Computed values

CoTa2Ti2 in I4/mmm, No. 139, neutral Ta vacancy, 25-atom cell; PBEsol+DMFT; max. long-lived d moment (PM state) 0.338 Bohr magnetons; maximum instantaneous local moment of a d shell 1.633 Bohr magnetons
Hg3Mg6S5SeTe3 in P31m, No. 157; PET-OMat-S (machine-learned potential); G_Hill 15.50 GPa; aggregate Young's modulus Y (VRH) 41.59 GPa; max. Γ phonon freq. (computed cell) 314.6 cm⁻¹; energy relative to the composition-weighted average of HgMg2Se2Te and HgMg2S2Te in their P3m1 forms -1.287 meV/atom; Poisson's ratio (Voigt–Reuss–Hill average) 0.341; isotropic aggregate V_P 3.769 km/s
B2FeMn2 in P4/mbm, No. 127, (101) face, 6.4 Å film; MACE-MPA-0 (machine-learned potential); E_surf 3.16 J/m²
NiAs-type PdTe, (11-20) face, 6.2 Å film; r2SCAN meta-GGA; work function Φ 4.75 eV
Zr6BiSb2O6 in Fmmm; r2SCAN meta-GGA; mass density 7.595 g/cm³; mean distance to the closest neighbouring atom 2.375 Å; a 5.283 Å; unit cell dimension b 11.45 Å; c 15.85 Å; mean Bi–neighbor distance (22 nearest neighbors) 3.435 Å
AlCu3Ti2 in Cmmm, No. 65, (100) face, 4.1 Å film; EAM (force field); E_surf 1.44 J/m²
Cu3Ni2Pt in Cm, No. 8; DFT (PBEsol); N(E) within ~0.2 eV of E_F 1.040 states/eV per atom; G_Hill 74.97 GPa; aggregate Young's modulus Y (VRH) 200.7 GPa; Poisson's ratio (Voigt–Reuss–Hill average) 0.338; isotropic aggregate V_P 5.079 km/s; v_t (polycrystal) 2.510 km/s
SrCa2Zn2 in I4/mmm; r2SCAN meta-GGA; ΔH_f -0.10 eV/atom